crystal; case; method; remark; result
InGaZnO₄ in the amorphous state; "Ga atom (bonded to 4 O; 3.93 Å from the defect) at an O vacancy holding one H (charge +1; as H on metal; the missing O was bonded to 1 In, 1 Ga and 2 Zn; nearest metals Ga at 1.9 Å, In at 2.3 Å, Zn at 2.6 Å, Zn at 3.1 Å and In at 3.6 Å)"; LAK on r2SCAN geometries; "such values missed their lab check; a learned potential made the glass; includes a lasting rearrangement of the glass"; quadrupole interaction constant C_Q of the ⁷¹Ga nucleus 14.7 MHz
amorphous mixed oxide of indium, gallium and zinc in the atomic proportions 1:3:2; "Ga atom (bonded to 4 O; 3.71 Å from the defect) at interstitial H (charge +1; as a hydroxyl; nearest metals Ga at 2.4 Å, Zn at 2.5 Å, Zn at 2.8 Å, Zn at 2.9 Å and Zn at 2.9 Å)"; HSE06 on r2SCAN geometries; "such values missed their lab check; a learned potential made the glass"; quadrupole interaction constant C_Q of the ⁷¹Ga nucleus -11.7 MHz
Ga₂O₃ in the amorphous state; Ga atom (bonded to 4 O at 1.80 to 1.85 Å) (the lower in coupling of 2 such), pristine structure from quench run 4; DFT (r2SCAN); "such values missed their lab check; a learned potential made the glass"; "quadrupole interaction constant C_Q of the ⁷¹Ga nucleus -6.7 MHz; quadrupolar asymmetry parameter ηQ 0.56"
amorphous In-Ga-Zn oxide (In:Ga:Zn = 1:2:1); "Ga atom (bonded to 4 O; 2.96 Å from the defect) at interstitial H (charge +1; as a hydroxyl; nearest metals Ga at 2.5 Å, In at 2.7 Å, Zn at 2.7 Å, In at 2.9 Å and Ga at 2.9 Å)"; HSE06 on r2SCAN geometries; "such values missed their lab check; a learned potential made the glass; the sign means little, as η is near 1"; quadrupole interaction constant C_Q of the ⁷¹Ga nucleus 17.5 MHz
amorphous In-Ga-Zn oxide (In:Ga:Zn = 4:2:3); "Ga atom (bonded to 4 O; to 5 O without the defect; 2.11 Å from the defect) at an O vacancy (charge +2; the missing O was bonded to 2 In, 1 Ga and 1 Zn; nearest metals Ga at 2.1 Å, In at 2.4 Å, In at 2.5 Å, Zn at 2.7 Å and In at 3.0 Å)"; HSE06 on r2SCAN geometries; "such values missed their lab check; a learned potential made the glass"; quadrupole interaction constant C_Q of the ⁷¹Ga nucleus 18.9 MHz
amorphous Ga-Zn oxide (Ga:Zn = 5:1); "Ga atom (bonded to 5 O; 3.53 Å from the defect) at an O vacancy holding one H (charge +1; as H on metal; the missing O was bonded to 3 Ga; nearest metals Ga at 2.0 Å, Ga at 2.4 Å, Ga at 2.5 Å, Ga at 3.1 Å and Zn at 3.5 Å)"; DFT (r2SCAN); "such values missed their lab check; a learned potential made the glass; the sign means little, as η is near 1"; "quadrupole interaction constant C_Q of the ⁷¹Ga nucleus 9.0 MHz; quadrupolar asymmetry parameter ηQ 0.92"
amorphous In-Ga-O with In:Ga = 1:2; "Ga atom (bonded to 5 O; 3.75 Å from the defect) at interstitial H (charge -1; as H on metal; nearest metals In at 1.9 Å, In at 1.9 Å, Ga at 2.7 Å, Ga at 2.8 Å and Ga at 3.3 Å)"; HSE06 on r2SCAN geometries; "such values missed their lab check; a learned potential made the glass; usually not the lowest form at this charge"; quadrupole interaction constant C_Q of the ⁷¹Ga nucleus 23.9 MHz
amorphous mixed oxide of indium, gallium and zinc in the atomic proportions 10:1:1; "Ga atom (bonded to 4 O; to 5 O without the defect; 2.52 Å from the defect) at an O vacancy (charge +2; the missing O was bonded to 2 In, 1 Ga and 1 Zn; nearest metals Zn at 1.9 Å, In at 2.3 Å, In at 2.5 Å, Ga at 2.5 Å and Ga at 3.6 Å)"; LAK on r2SCAN geometries; "such values missed their lab check; a learned potential made the glass"; quadrupole interaction constant C_Q of the ⁷¹Ga nucleus 21.8 MHz
amorphous mixed oxide of indium, gallium and zinc in the atomic proportions 3:1:2; Ga atom (bonded to 4 O at 1.84 to 1.89 Å), pristine structure from quench run 2; LAK on r2SCAN geometries; "such values missed their lab check; a learned potential made the glass"; quadrupole interaction constant C_Q of the ⁷¹Ga nucleus 27.5 MHz